DFT results

orthorhombic calcium zirconium oxide, face: (0 1 0) by DFT (r2SCAN) -> surface energy of the most stable (010) termination 1.18 J m-2
manganese iron boride MnFeB3 (Cmcm, no. 63), face: (0 1 0) by DFT (r2SCAN) -> surface energy of the most stable (010) termination 2.11 J m-2, work function of the most stable (010) termination 4.05 eV
scandium copper silicide Sc2CuSi (P21/m, no. 11), face: (0 1 0) by DFT (r2SCAN) -> surface energy of the most stable (010) termination 1.60 J m-2
NaPt3Si2 (Imm2), face: (0 1 0) by DFT (r2SCAN) -> surface energy of the most stable (010) termination 0.75 J m-2
orthorhombic La2CoO4 (Cmce), face: (0 1 0) by DFT (r2SCAN) -> surface energy of the most stable (010) termination 1.09 J m-2